Compound  Space group  System  Theory  Remark  Result
RbK2ReO4  I-4  -1.6% biaxial strain in the (001) plane  HSE06  -  a-axis length 6.176 angstrom; unit-cell edge length c 8.303 angstrom; mass density 4.340 g cm⁻³; nearest-neighbor distance averaged over all atoms 2.150 angstrom; shortest Re–neighbor distance in the first coordination shell 1.806 angstrom; longest Re–neighbour distance in the first coordination sphere 1.806 angstrom
tetragonal copper bismuthate  P4/ncc  -  PBEsol  not the ground state  net spin moment 0.14 Bohr magnetons per atom
orthorhombic In2Al2NP3  Pmm2  +1.5% strain applied along the [010] axis  PBEsol  -  lowest q = 0 optical phonon frequency ν_opt (minus sign if imaginary) 67.64 cm-1
tetragonal Be-Cd-Pb-Bi compound BeCdPb2Bi4  I-4  -  r2SCAN  -  V/N 35.8 Å³/atom
monoclinic Cu4Mg2SiGeS8  Pm  -  r2SCAN  -  electron band mass 0.35 m_0
LaMgAuAg  R3m  -  PBEsol  -  formation energy from the elements -0.51 eV atom⁻¹
ZnAsSe2S  P-1  on the lattice of ZnPSe2S  DD-RSH-CAM  -  calculated min. direct gap 2.182 eV
monoclinic Ti4SiSn  C2/m  at the lattice parameters of Ti4AlSn  r2SCAN  -  intrinsic resistivity at 300 K 53.5 μΩ cm